[PBEsol on HSE06 geometries] tetragonal rutile SnO2, zinc-tantalum pair (ZnSn–TaSn), charge +1, spin 1, about C1 symmetry, nucleus: Ta with 6 O at 1.86 to 2.09 Å, part of the defect, 4.9 Å from the atom with the most spin (remark: transition-metal guests' couplings missed their lab check; not a gapped ground state in this method; the PAW potential made test molecules' isotropic parts too large; the isotropic part lacks core polarization): ¹⁸¹Ta isotropic hyperfine constant a = -1.97 MHz
[PBE0-D3(BJ)//ωB97X-D3(BJ)] gaseous As(NH2)(OtBu)2, name: aminobis(tert-butoxy)arsine (remark: not checked against measurements): vertical IE = 8.47 eV, adiabatic IE = 7.94 eV